optB86b-vdW run on SrPdMnSi2 (F222) finished: net magnetic moment = 0.50 μB per atom